## clean (0001) surface of cobalt, Co atom (in C11H10Co2O5; bonded to 5 C, and to 2 Co of the surface) of the adsorbed product of the step CCTBA → CO* + C11H10Co2O5* (CCTBA dissociates at its Co-C bond), coverage 1.19 per nm²
RPBE ΔSCF on r²SCAN+rVV10 geometries results
remark: not checked against measurements; the product may have lower forms; less sure for a transition metal in a compound
core-level Co 2p3/2 binding-energy shift (relative to Co bonded to 5 C and Co in gaseous CCTBA, after adding the adsorbate-free surface's work function): -2.84 eV